4H-SiC (0001) surface with the remaining sites H-covered, reaction H(g) + SiH2Cl* → SiH2* + HCl(g) (abstraction by a radical) at a surface Si atom, H adsorbed on a neighbouring Si atom, 0.98 nm² slab cell by r²SCAN+rVV10 -> net Bader charge of the reacting Si atom at the saddle point 1.80 e, net Bader charge of the reacting Cl atom at the saddle point -0.61 e, net Bader charge of the reacting H atom at the saddle point 0.08 e
Mo(110), with half a layer of O in threefold hollows (2×1), surface Mo atom (bonded to 2 O and 10 Mo, and to C of the adsorbate; 1.1 Å below the adsorbate-free surface's top heavy atom) beside intact adsorbed CF2, coverage 0.89 per nm² by PBEsol ΔSCF on r²SCAN+rVV10 geometries (remark: its lab check passed, but had no case like this) -> Mo 3d5/2 binding energy (referenced to the Fermi level, calibrated to one measured line) 228.05 eV, EB(Mo 3d5/2) − EB(substrate Mo 3d5/2) 0.15 eV
cation-codoped polar orthorhombic Hf₀.₅Zr₀.₅O₂ containing Ca (3.12% of cation sites) and W (3.12% of cation sites), 0 GPa, one Hf₁₅Zr₁₅CaWO₆₄ quasirandom supercell, spatially uniform +P to −P switching, cross-plane oxygen motion through Pbcm by PBEsol (remark: the same calculation in r2SCAN+rVV10 missed its lab check; real films switch at far lower fields) -> intrinsic switching field from the maximum slope of the energy path, forward 17.2 MV/cm, Ec,int from the path's maximum slope, backward direction 18.0 MV/cm
interstitial Ru in p-OSG (SiCOH), CH3/Si = 2/3, charge state 0, averaged over cells by r2SCAN (remark: not checked against measurements; the glass is a bond-switching model; an electronic state is unsure; a saddle is unconfirmed; a lower path may be missing) -> activation barrier for moving 10 Å from the ground-state site 2.26 eV
β-Ga₂O₃, (Al_Ga + Ti_Ga) complex, charge 0, spin 1/2, on the Ga site with 6 O at a mean 2.00 Å and the Ga site with 6 O at a mean 2.00 Å, about C1 symmetry, nucleus: Ga with 4 O at 1.82 to 1.86 Å, 3.33 Å from the atom with the most spin by r²SCAN on HSE06 geometries (remark: rough, as it's sensitive to the k-mesh; the isotropic part lacks core polarization; in a test radical the isotropic part was over 25% off the all-electron value) -> ⁶⁹Ga isotropic hyperfine coupling 47.2 MHz, b(⁶⁹Ga) (axial hf term, A∥ = a + 2b) 1.26 MHz
bare Ge(100), with buckled dimers (p(2×2)), C atom (in CH2; bonded to 2 H, and to 2 Ge of the surface) of reacted CH2 (inserted into a surface Ge-Ge bond), coverage 0.78 per nm² by HSE06 ΔSCF on r²SCAN+rVV10 geometries (remark: not checked against measurements; other products may be lower) -> C 1s binding energy shift relative to C bonded to 4 H in gas-phase CH₄ -2.50 eV
cation-codoped polar orthorhombic Hf₀.₅Zr₀.₅O₂ containing Y (12.5% of cation sites) and Mo (6.25% of cation sites), no applied stress, one SQS realization with cell contents Hf₁₃Zr₁₃Y₄Mo₂O₆₄ by r²SCAN+rVV10 -> effective coordination number around Mo 5.1, average bond distance of Mo to its bonded neighbors 1.900 angstrom, effective coordination number around O 3.2, average bond distance of O to its bonded neighbors 2.119 angstrom
fluorinated monoclinic HfO2(-111), with 18.3 F per nm², reaction Hf* + 4 F* + 3 C2H6(g) → Hf vacancy + HfF(C2H5)3(g) + 3 HF(g) at a top Hf atom (originally bonded to 6 F; already out on the surface, 6.3 Å from its lattice site), in a rebuilt form of the surface, 1.31 nm² cell by r²SCAN+rVV10 (remark: this method missed its lab check on which materials etch; the surface has many rebuilt forms, and lower ones may exist; the surface is metastable, as it has a lower form) -> overall ΔE per removed atom 10.06 eV